SiH2N(C(CH3)(NCH3))(CH3) adsorbed on Ru(10-11)
functional: rev-vdW-DF2
remark: some starts fell apart, so it may be short-lived
N–Si bond length in the adsorbate: 1.84 angstrom
length of the longest Si-H bond within the adsorbed species: 1.89 angstrom

SiH2N(C(CH3)(NCH3))(CH3) adsorbed on the nickel-terminated (100) surface of δ-phase Ni2Si (indexed with b < a < c)
functional: rev-vdW-DF2
N–Si bond length in the adsorbate: 1.81 angstrom
Si–H bond length in the adsorbate: 1.65 angstrom